Simulation summary

| crystal | space group | case | experiment | theory | remark | result |
|---|---|---|---|---|---|---|
| trigonal ordered Cd0.75Hg0.25Se0.5Te0.5 | #156 | - | - | r2SCAN | doubtful: the gap is so narrow that the bands may be inverted | orientationally averaged effective hole mass (harmonic average) 0.128 m0 |
| zinc-blende AlP | F-43m | - | band gap 2.49 eV (zincblende, 0 K, indirect) | HSE06 | - | theoretical energy gap 2.44 eV |
| CoBr2 | - | sheet, two layers, parallel, Br over Br | - | HSEsol | doubtful: the run may have ended in a false, metastable or unconverged electronic or spin state | electron affinity 4.08 eV |
| MoTe2 | - | sheet, two layers, parallel, Te over Te | - | r2SCAN | - | valence band maximum below the vacuum level 4.99 eV |
| orthorhombic PbSnSTe | #25 | - | - | MACE-MPA-0 (machine-learned potential) | - | formation enthalpy -0.38 eV per atom |
| In2GaSe4 | - | 2D sheet | - | rev-vdW-DF2 | - | DOS within ~0.2 eV of E_F 0.438 states/eV per atom |
| SbGaSe2Te | - | 2D sheet, two monolayers in the same orientation, selenium above selenium | - | PBEsol+D3 | doubtful | electron work function 4.08 eV |
| PtSSe | - | sheet, two layers, turned 180°, Se over Se | - | PBE+D3(BJ) | - | bilayer binding energy 0.505 J m-2 |